Calculated properties

Calculations on CoNaGeO4 [P21/m, monoclinic] with hybrid DFT (HSE06) yield a calculated electronic band gap of 4.49 eV. Calculations on Pt3ScH [Pm-3m, cubic] with DFT (r2SCAN) yield a V/N of 13.2 A^3/atom.